Computed values

## Mg5Zn2O7 (magnesium zinc oxide) in No. 12, magnesium-site gallium (GaMg)
a hydrogen-like model (on r²SCAN's band mass) results
remark: a hydrogen-like estimate
HSE06-calculated depth ΔE of the deepest defect level from the closer of Ec and Ev: 0.03 eV
HSE06 depth of the Ga donor level below the CBM: 0.03 eV